Formula & Symmetry & System & experiment & Theory & Remark & Result \\
\hline
orthorhombic Gd2Bi4O9 & Ibam, no. 72 & - & - & r²SCAN & - & site magnetic moment (max.) 6.87 μB; magnetization 0.00 T; energy of the lowest non-ferromagnetic order relative to the ferromagnetic state -2 meV per magnetic atom \\
chalcopyrite CdSiAs2 & I-42d & - & electronic permittivity = 11.6 (in the basal plane) & r²SCAN & - & high-frequency dielectric constant ε∞ (r2SCAN) 11.28 \\
cubic silver(I) molybdate (Ag2MoO4) & Fd-3m, no. 227 & - & - & DD-r²SCANH with spin-orbit coupling & - & DD-r2SCANH minimum direct gap minus fundamental gap 0.00 eV \\
triclinic V5O12 & P-1, no. 2 & - & - & r²SCAN+U & - & D_calc 3.56 g cm⁻³; decomposition energy (negative if stable) 23 meV per atom \\
orthorhombic Mg2SbBO6 & Pnma, no. 62 & - & - & r²SCAN & - & theoretical band gap 3.43 eV \\
orthorhombic AmF2 & Pnma, no. 62 & - & - & HSE06 & - & theoretical minimum direct band gap 1.74 eV \\
orthorhombic SrLa4NiS4 & Cmcm, no. 63 & - & - & r²SCAN & - & D_calc 5.38 g cm⁻³; decomposition energy (negative if stable) 35 meV per atom; cohesive energy per atom 5.37 eV atom⁻¹; density of states at the Fermi level 0.56 per eV per atom \\
Sc6TeO12 & R-3 & - & - & HSEsol & - & net spin moment 0.00 μB per atom \\
monoclinic YTi3O6 & C2/m, no. 12 & spin polarization neglected & - & r²SCAN & - & theoretical band gap 0.00 eV \\
orthorhombic dilithium acetylide (Li2C2) & Immm, no. 71 & - & - & r²SCAN+rVV10 & - & net spin moment 0.00 μB per atom \\
Nb11VSi11B & Amm2 & - & - & r²SCAN & - & D_calc 6.48 g cm⁻³; decomposition energy (negative if stable) 93 meV per atom; cohesive energy per atom 6.11 eV atom⁻¹; density of states at the Fermi level 0.47 per eV per atom \\
rhombohedral Rb8HBr4F3 & R-3m, no. 166 & - & - & r²SCAN+rVV10 & - & ΔHf -2.07 eV atom⁻¹ \\
monoclinic hafnium pyroarsenate (HfAs2O7) & C2, no. 5 & neutral missing oxygen atom (v_O) & - & r²SCAN & - & net magnetic moment of the vacancy supercell relative to the pristine supercell 0.00 μB \\
Mg3Zr4N7 & R3m & - & - & r²SCAN & - & ΔHf -1.56 eV atom⁻¹ \\
monoclinic Cs2HfW2TeO12 & C2/m, no. 12 & - & - & HSE06 & - & ΔHf -2.17 eV atom⁻¹ \\
rhombohedral Tl2TiF6 & R-3m, no. 166 & face: (0 0 1), rich: Tl & - & r²SCAN & - & (001) surface energy γ for the lowest-energy termination at the thallium-rich limit 0.10 J/m2 \\
orthorhombic Bi2GeO5 & Cmc21, no. 36 & (310) facet & - & r²SCAN & - & γ_surf 0.72 J/m2 \\
monoclinic NaSrCu2ScZrSe6 & P21, no. 4 & - & - & r²SCAN & - & net spin moment 0.00 μB per atom \\
cubic nickel triphosphide (NiP3) & Im-3, no. 204 & (100) facet, spin polarization neglected & - & r²SCAN & - & work function 5.25 eV \\
orthorhombic Ba2Bi2O5 & Pnma, no. 62 & - & - & r²SCAN & - & K0 40 GPa \\
triclinic Mn3Hf(SeO3)8 & P-1, no. 2 & - & - & HSE06 & the magnetic order is undecided & net spin moment 0.00 μB per atom \\
rhombohedral Sr4Al2Sb2Se3 & R-3m, no. 166 & - & - & r²SCAN & - & K0 46 GPa \\
monoclinic CaY2HfSe6 & C2/m, no. 12 & - & - & G0W0@r²SCAN (with r²SCAN's spin-orbit coupling added) & - & theoretical Eg^dir (G0W0+SOC) 3.28 eV; theoretical difference between the direct and fundamental band gaps (G0W0+SOC) 0.57 eV \\
Rb2CaO2 & Pbcn & - & - & HSE06 & - & theoretical band gap 3.50 eV \\
rhombohedral ScTiP2 & R-3m, no. 166 & - & - & r²SCAN+rVV10 & - & theoretical band gap 0.00 eV \\
triclinic LiBa7Ir8F48 & P1, no. 1 & - & - & r²SCAN & the magnetic order is undecided & site magnetic moment (max.) 0.66 μB; magnetization 0.11 T; Fermi-level spin polarization magnitude 100 %; energy of the lowest non-ferromagnetic order relative to the ferromagnetic state 0.0 meV per magnetic atom \\
tetragonal Rh3Cu2Al4 & I4/mmm, no. 139 & (112) facet & - & r²SCAN & - & work function 4.74 eV \\
monoclinic Cu(BF4)F2 & P21/c, no. 14 & - & - & r²SCAN+rVV10 & - & ΔHf -2.33 eV atom⁻¹ \\
hexagonal Laves phase Mn2Co3Ge & P63/mmc, no. 194 & hydrogen at an interstitial site (H_i) & - & r²SCAN & - & Eb of one added H atom -0.17 eV; partial atomic volume of a single added H atom 2.6 Å³; change in total cell magnetisation on addition of one hydrogen atom -0.54 μB; loss of net moment upon insertion of a single hydrogen atom 0.54 μB \\
tetragonal VNiPt2 & P4/mmm, no. 123 & - & - & r²SCAN & - & site magnetic moment (max.) 1.58 μB; magnetization 0.25 T; Fermi-level spin polarization magnitude 90 %; energy of the lowest non-ferromagnetic order relative to the ferromagnetic state 28 meV per magnetic atom \\
rhombohedral AgNb3F18 & R-3, no. 148 & (0001) facet & - & HSE06, as a correction to r²SCAN+rVV10 & - & HSE06 ionization potential 11.39 eV; EA (HSE06, most stable surface) 8.46 eV \\
Ba2Ir3Ge3 & P63/mcm & - & - & r²SCAN+rVV10 & - & net spin moment 0.00 μB per atom \\